Calculated properties

crystal; system; functional; remark; segregation energy from its most stable site in bulk NiSi (negative if bound) [eV]
interstitial O at the 104° (2 -3 5)/(-1 0 -1) asymmetric grain boundary in MnP-type NiSi; number 80 of 156 candidate sites, most stable first, ranked by a machine-learned force field, solute areal density 0.79 nm⁻²; RPBE; "not checked against measurements; may depend on the cell's size"; -0.31